formula; case; method; remark; segregation energy from a substitutional site in bulk Rh (negative if bound) (most stable site) [eV]
cobalt impurity at the CSL Σ5 (310)[001] symmetric tilt boundary in fcc rhodium; one segregated atom for every 0.91 nm² of boundary; RPBE; the same calculation in r2SCAN missed its lab check; -0.13